Simulation summary

| crystal | symmetry | case | functional | remark | result | experiment |
|---|---|---|---|---|---|---|
| tungstenite (WS2) | P6_3/mmc | neutral vacancy on the sulfur sublattice, S-rich limit, 24-atom supercell | DFT-r2SCAN | doubtful: it includes the strain energy of another functional's geometry | E_form 3.26 eV | - |
| TiMo(010) surface | Cmme | 6.8 Å thick film | DFT (LDA) | - | surface energy γ 2.56 J/m² | - |
| W2MoReSe7S | - | sheet | DFT-r2SCAN | doubtful: it includes the strain energy of another functional's geometry | formation energy -0.52 eV atom⁻¹ | - |
| LaCo2As2 | I4/mmm | (101) surface, 3.8 Å film | DFT-PBE | - | surface energy γ 0.98 J/m² | - |
| PbSbO2Br(100) surface | I4mm | 7.9 Å thick film | DFT-PBE | - | IP 5.52 eV | - |
| Cr | - | slab cut parallel to the (001) plane, approximately 10 Å thick, with Ni on the outermost Cr sites | DFT-PBEsol | - | avg. NN distance rNN 2.406 Å; distance between the outermost atomic planes 8.203 Å; distance from a substituted site to the nearest host atom in the film 2.399 Å | - |
| GeBiSb3Te7 | P3m1 | tin replacing antimony (site 3 of 3), substitution level 1/9 | r2SCAN+rVV10 | - | computed HOMO-LUMO energy gap ΔEHL 0.000 eV | - |
| GeBiInTe4 | R3m | sheet, 1 layer | DFT-r2SCAN | doubtful: it includes the strain energy of another functional's geometry | formation energy -0.21 eV atom⁻¹ | - |
| Hf8C5 | R-3m | neutral vacancy on the hafnium sublattice (4-fold site), calculated in a cell of 26 atoms | DFT-PBEsol | - | N(E) within ~0.4 eV of EF 0.505 states/eV per atom | - |
| orthorhombic PtSi | Pnma | Ga substituting for Si, 25% Ga | revPBE | - | N(E) within ~0.4 eV of EF 0.213 states/eV per atom | - |
| Co | Fm-3m | - | DFT-PBE | - | bulk modulus B 248 GPa | bulk modulus = 187 GPa (fcc) |
| V12SnGeSi2 | Fm-3 | - | DFT-PBEsol | - | formation energy -0.37 eV atom⁻¹ | - |
| Zn2GeSiN4 | Pc | - | PET-OMAD-S (machine-learned potential) | - | atomic volume 10.8 A^3/atom | - |
| MoSi3C4 | P3m1 | - | PW91 | doubtful: the average over energy may be far from the value at the Fermi level itself, and can even change the other way | N(E) within ~0.4 eV of EF 0.311 states/eV per atom | - |
| LaB6 | Pm-3m | neutral native lanthanum interstitial, calculated in a cell of 28 atoms | DFT-r2SCAN | - | maximum atomic displacement in the host lattice 0.610 Å | - |
| AuGaO2 | P6_3/mmc | neutral vacancy on the gold sublattice, 32-atom simulation cell, with respect to the elemental phases | PW91 | doubtful: it includes the strain energy of another functional's geometry | E_form 0.33 eV | - |
| ordered PbS0.25Se0.25Te0.5 | P-1 | - | DFT-PBEsol | - | atomic volume 30.1 A^3/atom | - |
| PbSnSeTe(11-20) surface | R3m | 8.7 Å thick film | DFT-PBEsol | - | IP 4.61 eV | - |
| TiNbSi4 | F222 | neutral Ti-on-Nb antisite, 36-atom cell, from the pure elements | PET-OMat-S (machine-learned potential) | - | E_form 0.02 eV | - |
| trigonal Se | P3_221 | neutral hydrogen at an interstitial site, 27-atom simulation cell, with respect to the elemental phases | PBE+D3(BJ) | doubtful: it relaxed to a cell whose proportions differ from the given one's by over 8% | E_form 1.04 eV | - |
| LiF | Fm-3m | - | DFT (LDA) | - | average high-frequency dielectric constant 2.083; orientationally averaged refractive index in the long-wavelength limit 1.443; signed birefringence (nε − nω) 0.000 | electronic permittivity = 1.9 (from n squared), refractive index = 1.36 (at 3500 nm) |
| MgYGa | P-62m | (10-10) surface, 6.2 Å film | DFT (LDA) | - | avg. NN distance rNN 2.769 Å; distance between the top and bottom atomic planes of the slab 4.761 Å; shortest interatomic contact 2.695 Å | - |
| BaSn5(11-20) surface | P6/mmm | 10.7 Å thick film | DFT-r2SCAN | - | avg. NN distance rNN 3.108 Å; distance between the top and bottom atomic planes of the slab 8.233 Å; shortest interatomic contact 2.921 Å | - |
| NaSr3IrO6 | R-3c | - | DFT (LDA) | - | total magnetic moment per atom 0.12 Bohr magnetons per atom | - |